First-principles data

At the vdW-DF2 level, ZrCp(NMe2)3 adsorbed on bare Ru(0001) (molecular adsorption, coverage 0.99 nm⁻²) shows a length of the shortest adsorbate-to-surface N-Ru bond of 2.33 Å. At the rev-vdW-DF2 level, N$_{2}$ on clean RuAl(110) (molecular adsorption, coverage 1.00 nm⁻²) shows a length of the shortest adsorbate-to-surface N-Ru bond of 1.97 Å.